* Ge/Ge0.9375Sn0.0625 on Ge(110): HSE06 + SOC CBO (Ge0.9375Sn0.0625 relative to Ge) -0.0979 eV, VBO (Ge relative to Ge0.9375Sn0.0625) -0.136 eV, computed energy gap of Ge 0.716 eV, computed energy gap of Ge0.9375Sn0.0625 0.482 eV
* In0.1875Ga0.8125As0.375P0.625/GaAs0.8125P0.1875, strained to GaAs (001): HSE06 + SOC CBO (GaAs0.8125P0.1875 relative to In0.1875Ga0.8125As0.375P0.625) -0.0647 eV, VBO (In0.1875Ga0.8125As0.375P0.625 relative to GaAs0.8125P0.1875) -0.165 eV, computed energy gap of In0.1875Ga0.8125As0.375P0.625 1.69 eV, computed energy gap of GaAs0.8125P0.1875 1.46 eV
* CaSnO3/KTaO3, strained to PrScO3 (001): a dielectric-dependent hybrid + SOC (remark: this method failed a lab check: barrier for electrons) CBO (KTaO3 relative to CaSnO3) -0.284 eV
* Si0.46875Ge0.53125/Si0.90625Ge0.09375, strained to Si (001): HSE06 + SOC CBO (Si0.90625Ge0.09375 relative to Si0.46875Ge0.53125) -0.163 eV, VBO (Si0.46875Ge0.53125 relative to Si0.90625Ge0.09375) 0.451 eV, computed energy gap of Si0.46875Ge0.53125 0.758 eV, computed energy gap of Si0.90625Ge0.09375 1.05 eV
* Hg0.125Zn0.5Cd0.375S/Zn0.5Cd0.5S, strained to MgS (001): HSE06 + SOC CBO (Zn0.5Cd0.5S relative to Hg0.125Zn0.5Cd0.375S) 0.209 eV, VBO (Hg0.125Zn0.5Cd0.375S relative to Zn0.5Cd0.5S) 0.0833 eV, computed energy gap of Hg0.125Zn0.5Cd0.375S 2.28 eV, computed energy gap of Zn0.5Cd0.5S 2.57 eV
* InP/In0.6875Al0.3125As, strained to InP (110): HSE06 + SOC CBO (In0.6875Al0.3125As relative to InP) 0.00857 eV, VBO (InP relative to In0.6875Al0.3125As) -0.369 eV, computed energy gap of InP 1.38 eV, computed energy gap of In0.6875Al0.3125As 1.02 eV
* La0.5Bi0.5ScO3/LaScO3, strained to La0.5Bi0.5ScO3 (001): a dielectric-dependent hybrid + SOC (remark: this method failed a lab check: barrier for electrons) CBO (LaScO3 relative to La0.5Bi0.5ScO3) 1.57 eV
* ZnS0.1875Te0.8125/MgSe0.875Te0.125, strained to ZnTe (001): HSE06 + SOC CBO (MgSe0.875Te0.125 relative to ZnS0.1875Te0.8125) 0.0434 eV, VBO (ZnS0.1875Te0.8125 relative to MgSe0.875Te0.125) 1.20 eV, computed energy gap of ZnS0.1875Te0.8125 1.78 eV, computed energy gap of MgSe0.875Te0.125 3.03 eV
* β-Al0.75Ga1.25O3/β-Ga2O3, strained to β-Ga2O3 (−201): a dielectric-dependent hybrid + SOC CBO (β-Ga2O3 relative to β-Al0.75Ga1.25O3) -0.594 eV, computed energy gap of β-Al0.75Ga1.25O3 5.73 eV, computed energy gap of β-Ga2O3 5.05 eV
* In0.75Ga0.25As0.625P0.375/In0.875Ga0.125As0.3125P0.6875, strained to InP (001): HSE06 + SOC CBO (In0.875Ga0.125As0.3125P0.6875 relative to In0.75Ga0.25As0.625P0.375) 0.104 eV, VBO (In0.75Ga0.25As0.625P0.375 relative to In0.875Ga0.125As0.3125P0.6875) 0.141 eV, computed energy gap of In0.75Ga0.25As0.625P0.375 0.820 eV, computed energy gap of In0.875Ga0.125As0.3125P0.6875 1.06 eV
* GaAs0.25Sb0.75/Al0.75Ga0.25Sb on GaSb(001): HSE06 + SOC CBO (Al0.75Ga0.25Sb relative to GaAs0.25Sb0.75) 0.736 eV, VBO (GaAs0.25Sb0.75 relative to Al0.75Ga0.25Sb) 0.289 eV, computed energy gap of GaAs0.25Sb0.75 0.325 eV, computed energy gap of Al0.75Ga0.25Sb 1.35 eV
* Al0.0625Ga0.9375As/Al0.1875Ga0.8125As0.625P0.375, strained to Al0.0625Ga0.9375As (001): HSE06 + SOC CBO (Al0.1875Ga0.8125As0.625P0.375 relative to Al0.0625Ga0.9375As) 0.257 eV, VBO (Al0.0625Ga0.9375As relative to Al0.1875Ga0.8125As0.625P0.375) 0.183 eV, computed energy gap of Al0.0625Ga0.9375As 1.38 eV, computed energy gap of Al0.1875Ga0.8125As0.625P0.375 1.82 eV